Computed values

hexagonal lanthanum oxide, interstitial hydrogen atom (H_i), net spin 1 μB at charge 0 and 0 μB at charge -1, in a metastable form at charge 0 by HSE (remark: one charge is never the lowest (negative U); such energies were too low in their lab check) -> vertical emission energy if radiative (electron capture at charge 0) 2.26 eV, vertical photoionization energy (electron release from charge -1) 4.68 eV
HfZrO4 [Pc], Ga on Hf's site, net spin 2 μB at charge +1 and 1 μB at charge 0, in a metastable form at charge +1 by HISS (remark: the same atoms are lower as another defect; such values missed their lab check) -> vertical emission energy if radiative (electron capture at charge +1) 4.09 eV
wurtzite GaN [P63mc], Li on Ga's site, net spin 1 μB at charge -1 and 0 μB at charge -2 by HISS (remark: such values missed their lab check) -> vertical emission energy if radiative (electron capture at charge -1) 1.55 eV, vertical photoionization energy (electron release from charge -2) 3.30 eV, vertical emission energy if radiative (hole capture at charge -2) 0.76 eV, vertical photoionization energy (hole release from charge -1) 2.51 eV
monoclinic hafnium oxide, interstitial molybdenum atom (Mo_i), net spin 1 μB at charge +5 and 2 μB at charge +4 by HSE (remark: the spin is unsure; an unsure charge correction; the host also self-traps holes; such energies were too low in their lab check) -> vertical emission energy if radiative (hole capture at charge +4) 0.36 eV, vertical photoionization energy (hole release from charge +5) 2.28 eV
β-Si3N4 [P63/m], interstitial O, net spin 1 μB at charge -1 and 0 μB at charge -2 by HSE (remark: one charge is never the lowest (negative U); such energies were too low in their lab check) -> vertical emission energy if radiative (electron capture at charge -1) 1.25 eV, vertical photoionization energy (electron release from charge -2) 4.67 eV, vertical emission energy if radiative (hole capture at charge -2) 1.10 eV, vertical photoionization energy (hole release from charge -1) 4.51 eV
silicon-I, boron–vacancy complex (B_Si–V_Si), net spin 0 μB at charge +1 and 1 μB at charge 0 by DD-r²SCAN (remark: such values missed their lab check) -> vertical emission energy if radiative (electron capture at charge +1) 0.80 eV, vertical photoionization energy (electron release from charge 0) 1.09 eV, vertical emission energy if radiative (hole capture at charge 0) 0.05 eV, vertical photoionization energy (hole release from charge +1) 0.35 eV
baddeleyite (zirconia), substitutional molybdenum impurity at the zirconium site (Mo_Zr), net spin 0 μB at charge +2 and 1 μB at charge +1 by DD-r²SCAN (remark: the host also self-traps holes; such values missed their lab check) -> vertical emission energy if radiative (hole capture at charge +1) 1.43 eV, vertical photoionization energy (hole release from charge +2) 3.36 eV
4H-silicon carbide, substitutional magnesium impurity at the silicon site (Mg_Si), on the quasi-cubic site of Si, net spin 1 μB at charge -1 and 0 μB at charge -2 by HSE (remark: such energies were too low in their lab check) -> vertical emission energy if radiative (electron capture at charge -1) 1.58 eV, vertical photoionization energy (electron release from charge -2) 2.32 eV, vertical emission energy if radiative (hole capture at charge -2) 0.82 eV, vertical photoionization energy (hole release from charge -1) 1.56 eV
wurtzite aluminum nitride [P6_3mc], substitutional zirconium impurity at the aluminum site (Zr_Al), net spin 1 μB at charge 0 and 2 μB at charge -1 by DD-r²SCAN (remark: such values missed their lab check) -> vertical emission energy if radiative (electron capture at charge 0) 0.12 eV, vertical photoionization energy (electron release from charge -1) 1.66 eV, vertical emission energy if radiative (hole capture at charge -1) 4.98 eV, vertical photoionization energy (hole release from charge 0) 6.53 eV
diamond-cubic germanium, substitutional chromium dopant (Cr_Ge), net spin 3 μB at charge -1 and 4 μB at charge -2 by HISS (remark: this level is far from its measurements; such values missed their lab check) -> vertical emission energy if radiative (electron capture at charge -1) 0.14 eV, vertical photoionization energy (electron release from charge -2) 0.35 eV, vertical emission energy if radiative (hole capture at charge -2) 0.71 eV, vertical photoionization energy (hole release from charge -1) 0.93 eV
α-Al2O3 [R-3c], interstitial Co, net spin 2 μB at charge +3 and 3 μB at charge +2, in a metastable form at charge +3 by HISS (remark: a lower electronic state was found; such values missed their lab check) -> vertical emission energy if radiative (electron capture at charge +3) 6.46 eV, vertical photoionization energy (hole release from charge +3) 2.99 eV
IGZO (InGaZnO4) [P2/m], aluminum–vacancy complex (Al_Zn–V_O), with its cations ordered, on the O site with 2 Ga + 2 Zn neighbours at a mean 2.03 Å, net spin 1 μB at charge +2 and 0 μB at charge +1, in a metastable form at charge +2 by DD-r²SCAN (remark: one charge is never the lowest (negative U); the pair isn't bound at some charges; such values missed their lab check) -> vertical emission energy if radiative (electron capture at charge +2) 0.59 eV, vertical photoionization energy (electron release from charge +1) 3.20 eV, vertical emission energy if radiative (hole capture at charge +1) 0.88 eV, vertical photoionization energy (hole release from charge +2) 3.49 eV
α-quartz silica, magnesium–hydrogen complex (Mg_Si–H_i), net spin 0 μB at charge +1 and 1 μB at charge 0, in a metastable form at charge 0 by r²SCAN (remark: it has rearranged away from the named sites; such energies were too low in their lab check) -> vertical emission energy if radiative (electron capture at charge +1) 1.42 eV, vertical photoionization energy (hole release from charge +1) 5.19 eV
wurtzite zinc oxide [P6_3mc], substitutional silver impurity at the zinc site (Ag_Zn), net spin 2 μB at charge +1 and 1 μB at charge 0 by r²SCAN (remark: one charge would lose its carrier to a band; such energies were too low in their lab check) -> vertical emission energy if radiative (electron capture at charge +1) 1.07 eV, vertical photoionization energy (hole release from charge +1) 0.19 eV
zinc-blende SiGe [F-43m], Cd on Si's site, an ordered alloy, net spin 1 μB at charge -1 and 0 μB at charge -2 by HISS (remark: such values missed their lab check) -> vertical emission energy if radiative (electron capture at charge -1) 0.47 eV, vertical photoionization energy (electron release from charge -2) 0.80 eV, vertical emission energy if radiative (hole capture at charge -2) 0.55 eV, vertical photoionization energy (hole release from charge -1) 0.88 eV
β-gallium oxide, substitutional nickel impurity at the gallium site (Ni_Ga), on the Ga site with 6 O neighbours at a mean 2.00 Å, net spin 1 μB at charge 0 and 2 μB at charge -1 by HSE (remark: a lower electronic state was found; the host also self-traps holes; such energies were too low in their lab check) -> vertical emission energy if radiative (hole capture at charge -1) 0.67 eV, vertical photoionization energy (hole release from charge 0) 2.97 eV
ZB indium phosphide, substitutional silicon impurity at the phosphorus site (Si_P), net spin 1 μB at charge 0 and 0 μB at charge -1 by HISS (remark: such values missed their lab check) -> vertical emission energy if radiative (electron capture at charge 0) 1.14 eV, vertical photoionization energy (hole release from charge 0) 0.59 eV
zinc-blende gallium arsenide [F-43m], substitutional rhenium impurity at the gallium site (Re_Ga), net spin 1 μB at charge +1 and 0 μB at charge 0 by DD-r²SCAN (remark: such values missed their lab check) -> vertical emission energy if radiative (electron capture at charge +1) 0.97 eV, vertical photoionization energy (electron release from charge 0) 1.11 eV, vertical emission energy if radiative (hole capture at charge 0) 0.23 eV, vertical photoionization energy (hole release from charge +1) 0.37 eV
sinoite (disilicon dinitride oxide), substitutional tin impurity at the silicon site (Sn_Si), net spin 1 μB at charge -1 and 0 μB at charge -2 by HISS (remark: one charge is never the lowest (negative U); such values missed their lab check) -> vertical emission energy if radiative (electron capture at charge -1) 0.29 eV, vertical photoionization energy (electron release from charge -2) 4.65 eV, vertical emission energy if radiative (hole capture at charge -2) 2.78 eV, vertical photoionization energy (hole release from charge -1) 7.14 eV